PbBeGeO4 (space group Cm) by r²SCAN => computed smallest direct band-gap energy Eg,dir 4.47 eV
Hg(OH)F (space group P212121) by HSE06 => computed smallest direct band-gap energy Eg,dir 3.11 eV, computed electronic band gap Eg with SOC included 2.73 eV
NaTiO(BO3) (space group P-6c2, No. 188) by HSE06 => computed smallest direct band-gap energy Eg,dir 4.59 eV
antimonyl iodide (space group P21, No. 4) by HSE06 => computed smallest direct band-gap energy Eg,dir 2.29 eV